[r2SCAN meta-GGA] Au7Pd3 in Cm: net magnetic moment μ = 0.00 μB per atom